Calculated properties

1. NbOBrI (space group C2), sheet, 1 layer: PBE+D3(BJ) formation energy -1.56 eV per atom
2. GaScO3 (space group Cm): PBEsol (remark: doubtful) formation energy -2.69 eV per atom
3. Hf4Zr3TiS16 (space group P-3m1): LDA (remark: doubtful: it includes the strain energy of another functional's geometry) formation energy -1.65 eV per atom
4. Ga2Sc2PN3 (space group I4/mmm): MACE-MPA-0 (machine-learned potential) formation energy -0.75 eV per atom
5. 1T-NiTe2: PBE (remark: doubtful) formation energy -0.22 eV per atom; vs experiment: formation enthalpy = -21 kcal/mol, or -0.304 eV/atom (298 K)
6. CaZrO3 (space group P3m1): PBEsol (remark: doubtful: it includes the strain energy of another functional's geometry) formation energy -3.28 eV per atom; vs experiment: CaZrO3 (perovskite, Pnma): formation enthalpy = -1766.9 kJ/mol (298.15 K)
7. BiSbS3 (space group C2/m): PET-OMat-S+D3(BJ) (machine-learned potential) formation energy -0.36 eV per atom
8. cuprite Cu2O: PBE (remark: doubtful) formation energy -0.37 eV per atom; vs experiment: formation enthalpy = -166.7 kJ/mol (cubic, 298 K)